Calculated properties

We ran DFT-PBEsol on cubic ScMoFe4 [F-43m] and found that its magnetization M is 0.80 Bohr magnetons per atom. We ran DFT-PBEsol on tetragonal Pd5AgSe [P4/mmm] and found that its mean atomic volume is 15.7 Å3/atom. We ran DFT-r2SCAN on orthorhombic ordered Cd0.25Hg0.25Zn0.5Te [Amm2] and found that its min. optical phonon freq. at Γ (imag. as negative) is 23.55 cm-1, its average lattice thermal conductivity at 300 K is 2.460 W/(m·K) and its orientation-averaged phonon thermal conductivity at 300 K for isotopically pure material is 2.493 W/(m·K). When orthorhombic Rb2LiBi [Cmcm] ((001) in-plane biaxial strain of +1%) is calculated with DFT-HSE06, the theoretical lowest direct bandgap is 0.949 eV, the strain energy per atom is 0.587 meV atom⁻¹ and the mean biaxial stress (tension positive) is 0.222 GPa. When trigonal TaWSe3Te [P3m1] ((0001)-plane biaxial strain: +3%, cell clamped out of plane) is calculated with DFT-HSE06, the theoretical E_gap is 0.00 eV. We ran DFT-PBEsol on monoclinic LiC2Se2 [C2/m] (remark: without LO-TO splitting) and found that its highest-frequency Γ mode without LO–TO splitting is 1427 cm-1. We ran DFT-PBEsol on hexagonal ScAuO2 [P63/mmc] ((0001) in-plane biaxial strain of -0.5%) and found that its mean atomic volume is 13.5 Å3/atom. When CrB [Cmcm] is calculated with DFT-r2SCAN, the electronic DOS in a window of about ±0.2 eV centered on the Fermi energy is 0.613 states/eV per atom, the mean Fermi speed is 3.569 10⁵ m/s, the G_VRH is 238.4 GPa, the Young's modulus (Voigt–Reuss–Hill average) is 574.9 GPa, the Voigt-Reuss-Hill Poisson ratio ν_VRH is 0.206 and the polycrystalline longitudinal sound velocity is 10.07 km/s. We ran DFT-r2SCAN on orthorhombic MoGaO4 [Cmmm] and found that its electronic DOS in a window of about ±0.2 eV centered on the Fermi energy is 0.207 states/eV per atom. When Sc8Zr2ZnHg [I4/mmm] (+2% uniaxial strain along [110]) is calculated with DFT-r2SCAN, the electronic DOS in a window of about ±0.4 eV centered on the Fermi energy is 1.291 states/eV per atom, the strain energy per atom is 1.763 meV atom⁻¹ and the axial stress under uniaxial loading (tensile positive) is 1.337 GPa. We ran DFT-PBEsol on Au3Mn2 [I4/mmm] (remark: not the ground state) and found that its enthalpy of formation is 0.00 eV per atom. We ran DFT-HSE06 on monoclinic ordered Mg0.25Cd0.25Hg0.25Zn0.25O [Cm] (remark: doubtful: it includes the strain energy of another functional's geometry) and found that its enthalpy of mixing ΔH_mix from the Cm end members MgCd2ZnO4 and MgHg2ZnO4 is -0.525 meV atom⁻¹. We ran optB88-vdW on tetragonal ordered IrGa0.5Al0.5 [P4/mmm] (remark: without LO-TO splitting) and found that its highest-frequency Γ mode without LO–TO splitting is 350 cm-1. When orthorhombic Na2H2I3Br [Fmm2] is calculated with DFT-r2SCAN, the min. optical phonon freq. at Γ (imag. as negative) is -25.72 cm-1, the average high-frequency dielectric constant is 3.569 and the directionally averaged long-wavelength refractive index is 1.889. We ran PBEsol+DMFT on orthorhombic dicobalt nitride [Pnnm] ((001) in-plane biaxial strain of +2.4%) and found that its largest long-lived d-shell local moment in the paramagnetic state is 0.338 μB, its max. instantaneous d moment is 1.564 μB and its quasiparticle mass enhancement 1/Z is 1.712. We ran DFT-r2SCAN on MgSnP2 [I-42d] and found that its mean atomic volume is 24.9 Å3/atom.